crystal; system; theory; remark; EFS − E(site⁰) − E(HF, gas) [eV]
regular Al-O bond in the near-interface region of Al2O3 on the (001) surface of Ge; 0.9 Å into the amorphous Al2O3 from interface 1, the upper (001) face of Ge against Al2O3, total charge 0, reaction: Al-O + HF → Al-F + H-O; DFT-HSE06; "one path at one site in one model; the end is hardly a minimum; not checked against measurements"; 0.78
regular Al-Sn bond near the interface of an amorphous Al2O3 film on SnO(001); 0.7 Å into the SnO from interface 1, total charge 0, reaction: Al-Sn + HF → Al-F + H-Sn; RPBE; "one path at one site in one model; may include a change elsewhere in the stack; the end differs between HSE06 and r2SCAN; not checked against measurements"; 0.71